Simulation summary

## glassy Ge₅Te₆₂Se₃₃
r²SCAN+rVV10 results
remark: a learned potential made the glass; this method failed its lab check; its conductivities tend to be low
Allen-Feldman thermal conductivity at 300 K: 0.135 W/(m K)
thermal diffusivity at 300 K: 0.114 mm²/s

## amorphous Hf42Si34Al24 oxide
r²SCAN+rVV10 results
remark: a learned potential made the glass; this method failed its lab check; its conductivities tend to be low
Allen-Feldman thermal conductivity at 300 K: 0.706 W/(m K)
thermal diffusivity at 300 K: 0.321 mm²/s

## glassy (HfO₂)₀.₈₂(SiO₂)₀.₁₈
r²SCAN+rVV10 results
remark: a learned potential made the glass; this method failed its lab check; its conductivities tend to be low
Allen-Feldman thermal conductivity at 300 K: 0.751 W/(m K)
thermal diffusivity at 300 K: 0.309 mm²/s

## amorphous As32Ge32Se36
r²SCAN+rVV10 results
remark: a learned potential made the glass; this method failed its lab check; its conductivities tend to be low
Allen-Feldman thermal conductivity at 300 K: 0.184 W/(m K)
thermal diffusivity at 300 K: 0.126 mm²/s

## glassy Hf₀.₅₄Al₀.₂₃Si₀.₂₃O₀.₇₅₄N₀.₇₅₄
r²SCAN+rVV10 results
remark: a learned potential made the glass; this method failed its lab check; its conductivities tend to be low
Allen-Feldman thermal conductivity at 300 K: 0.740 W/(m K)
thermal diffusivity at 300 K: 0.317 mm²/s

## amorphous Hf46Al44La5Si5 oxide
r²SCAN+rVV10 results
remark: a learned potential made the glass; this method failed its lab check; its conductivities tend to be low
Allen-Feldman thermal conductivity at 300 K: 0.828 W/(m K)
thermal diffusivity at 300 K: 0.337 mm²/s

## glassy Sb₂₆Se₃₇S₃₇
r²SCAN+rVV10 results
remark: a learned potential made the glass; this method failed its lab check; its conductivities tend to be low
Allen-Feldman thermal conductivity at 300 K: 0.152 W/(m K)
thermal diffusivity at 300 K: 0.112 mm²/s

## amorphous Si64C26O10 at 2.358 g/cm³
r²SCAN+rVV10 results
remark: a learned potential made the glass; this method failed its lab check; its conductivities tend to be low
Allen-Feldman thermal conductivity at 300 K: 0.754 W/(m K)
thermal diffusivity at 300 K: 0.424 mm²/s

## 66.7HfO2–11.1Al2O3–22.2ZrO2 glass (mol%)
r²SCAN+rVV10 results
remark: a learned potential made the glass; this method failed its lab check; its conductivities tend to be low
Allen-Feldman thermal conductivity at 300 K: 0.907 W/(m K)
thermal diffusivity at 300 K: 0.350 mm²/s

## glassy In₅As₃₂Se₆₃
r²SCAN+rVV10 results
remark: a learned potential made the glass; this method failed its lab check; its conductivities tend to be low
Allen-Feldman thermal conductivity at 300 K: 0.152 W/(m K)
thermal diffusivity at 300 K: 0.112 mm²/s

## amorphous Si66Zr19La15 oxynitride with 59% N
r²SCAN+rVV10 results
remark: a learned potential made the glass; this method failed its lab check; its conductivities tend to be low
Allen-Feldman thermal conductivity at 300 K: 0.802 W/(m K)
thermal diffusivity at 300 K: 0.392 mm²/s

## glassy Si₅₈C₄₂ (at.%, 2.481 g/cm3)
r²SCAN+rVV10 results
remark: a learned potential made the glass; this method failed its lab check; its conductivities tend to be low
Allen-Feldman thermal conductivity at 300 K: 1.00 W/(m K)
thermal diffusivity at 300 K: 0.529 mm²/s

## amorphous Ge28Se53S19
r²SCAN+rVV10 results
remark: a learned potential made the glass; this method failed its lab check; its conductivities tend to be low
Allen-Feldman thermal conductivity at 300 K: 0.143 W/(m K)
thermal diffusivity at 300 K: 0.113 mm²/s

## glassy Ag₁₁Se₆₀S₂₉
r²SCAN+rVV10 results
remark: a learned potential made the glass; this method failed its lab check; its conductivities tend to be low
Allen-Feldman thermal conductivity at 300 K: 0.150 W/(m K)
thermal diffusivity at 300 K: 0.104 mm²/s

## glassy Si (2.378 g/cm3)
r²SCAN+rVV10 results
remark: a learned potential made the glass; this method failed its lab check; its conductivities tend to be low
Allen-Feldman thermal conductivity at 300 K: 0.924 W/(m K)
thermal diffusivity at 300 K: 0.543 mm²/s

## glassy Ge₂₀Te₃₂Se₄₈
r²SCAN+rVV10 results
remark: a learned potential made the glass; this method failed its lab check; its conductivities tend to be low
Allen-Feldman thermal conductivity at 300 K: 0.127 W/(m K)
thermal diffusivity at 300 K: 0.105 mm²/s

## glassy (SiO₂)₀.₆₇₅(Li₂O)₀.₂₁₉(B₂O₃)₀.₁₀₆
r²SCAN+rVV10 results
remark: a learned potential made the glass; this method failed its lab check; its conductivities tend to be low
Allen-Feldman thermal conductivity at 300 K: 0.882 W/(m K)
thermal diffusivity at 300 K: 0.445 mm²/s

## amorphous Si95N5 at 2.297 g/cm³
r²SCAN+rVV10 results
remark: a learned potential made the glass; this method failed its lab check; its conductivities tend to be low
Allen-Feldman thermal conductivity at 300 K: 0.784 W/(m K)
thermal diffusivity at 300 K: 0.470 mm²/s

## a-Sn15.8In12.2Ga8.8O63.2
r²SCAN+rVV10 results
remark: a learned potential made the glass; this method failed its lab check; its conductivities tend to be low
Allen-Feldman thermal conductivity at 300 K: 0.820 W/(m K)
thermal diffusivity at 300 K: 0.328 mm²/s

## glassy Si₀.₇Al₀.₃O₁.₀₈₄N₀.₅₁
r²SCAN+rVV10 results
remark: a learned potential made the glass; this method failed its lab check; its conductivities tend to be low
Allen-Feldman thermal conductivity at 300 K: 1.16 W/(m K)
thermal diffusivity at 300 K: 0.568 mm²/s

## a-Zn21Sn19.4O59.7
r²SCAN+rVV10 results
remark: a learned potential made the glass; this method failed its lab check; its conductivities tend to be low
Allen-Feldman thermal conductivity at 300 K: 0.820 W/(m K)
thermal diffusivity at 300 K: 0.314 mm²/s

## amorphous C46Si22H18N14 at 2.382 g/cm³
r²SCAN+rVV10 results
remark: a learned potential made the glass; this method failed its lab check; its conductivities tend to be low
Allen-Feldman thermal conductivity at 300 K: 1.07 W/(m K)
thermal diffusivity at 300 K: 0.559 mm²/s

## glassy SiO₁.₄₇₉N₀.₃₄₇
r²SCAN+rVV10 results
remark: a learned potential made the glass; this method failed its lab check; its conductivities tend to be low
Allen-Feldman thermal conductivity at 300 K: 1.00 W/(m K)
thermal diffusivity at 300 K: 0.563 mm²/s

## amorphous C57Si27H16 at 2.452 g/cm³
r²SCAN+rVV10 results
remark: a learned potential made the glass; this method failed its lab check; its conductivities tend to be low
Allen-Feldman thermal conductivity at 300 K: 1.00 W/(m K)
thermal diffusivity at 300 K: 0.514 mm²/s